Task: estimate the optB88-vdW//r²SCAN+rVV10 result for the reaction Hf(MeCp)2Me(OMe) → Hf(MeCp)2(OMe)* + Me* (Hf(MeCp)2Me(OMe) = methoxo(methyl)bis(methylcyclopentadienyl)hafnium) at a full inhibitor layer of ethanol (bound by EtOH → C2H5O* + ½ H2; 5.7 per nm²) on bare Ru(0001) (1.57 nm² cell) (remark: not checked against measurements; an unconfirmed saddle; the inhibitors move aside, over an unknown barrier).
Answer: transition-state energy relative to the separated reactants 1.65 eV, activation energy from the adsorbed state 2.48 eV and ETS(inhibited) − ETS(uninhibited), each at its best site 2.96 eV

Q: What does rev-vdW-DF2//r²SCAN+rVV10 give for the reaction O-H* + Ru(EtCp)(dmpd) → O-Ru(EtCp)* + Hdmpd (Ru(EtCp)(dmpd) = (2,4-dimethylpentadienyl)(ethylcyclopentadienyl)ruthenium) at a full inhibitor layer of (dimethylamino)trimethylsilane (bound by SiMe3(NMe2) + H* → SiC3H9* + C2H7N; 2.8 per nm²), less one molecule per cell, on amorphous SiO2 with 4.1 OH/nm² (A = 1.45 nm² per cell) (remark: not checked against measurements; one patch of a glass that a learned potential made; the slab has a lower form; the top may be a constrained point on the way into the layer)?
A: The transition-state energy relative to the separated reactants is 1.21 eV and the ETS(inhibited) − ETS(uninhibited), each at its best site is 1.72 eV.